- CHCHCCHCHC* on Si-terminated TiSi2(021) (C49 phase, cell with a < c < b): rev-vdW-DF2 (remark: the surface itself rearranges) shortest adsorbate-to-substrate C–Si bond distance 1.85 angstrom, shortest adsorbate-to-substrate C–Ti bond distance 2.30 angstrom, longest carbon-carbon bond length in the adsorbate 1.47 angstrom